1. zirconium titanate (space group C2/m, no. 12), (100) surface plane, 15.4 Å film: GGA-PBE mean nearest-neighbour distance 1.981 angstrom, separation of the film's two opposite outermost atomic planes 14.24 angstrom, separation of the closest pair of atoms 1.918 angstrom
2. Ni2GeSi (space group Pmc21), (010) surface, 5.7 Å film: GGA-PBE mean nearest-neighbour distance 2.282 angstrom, separation of the film's two opposite outermost atomic planes 4.174 angstrom, separation of the closest pair of atoms 2.239 angstrom
3. CdI2-type iron(II) bromide, two-dimensional crystal, 1 layer: r2SCAN+rVV10 mean nearest-neighbour distance 2.605 angstrom, distance between the outermost atomic planes 2.982 angstrom, unit cell dimension a 3.701 angstrom
4. HgCd (space group R-3m, no. 166), (11-20) surface plane, 7.1 Å film: GGA-PBE mean nearest-neighbour distance 3.030 angstrom, separation of the film's two opposite outermost atomic planes 5.960 angstrom, separation of the closest pair of atoms 2.975 angstrom